Simulation summary

| compound | system | functional | remark | quadrupole coupling C_Q of ¹¹⁵In [MHz] | field-gradient asymmetry η |
|---|---|---|---|---|---|
| amorphous InGaZnO4 of low density (4.75 g/cm³) | In atom (neighbours O at 2.02, 2.05, 2.09, 2.19 and 2.28 Å; nearest metal Ga at 2.93 Å; 3.17 Å from the defect) at interstitial H (charge +1; as a hydroxyl; nearest metals Zn at 2.4 Å, In at 2.5 Å, Zn at 2.8 Å, Zn at 2.9 Å and Ga at 3.2 Å) | LAK on r2SCAN geometries | such values missed their lab check, which had only other elements; a learned potential made the glass; includes a lasting rearrangement of the glass | -173 | 0.89 |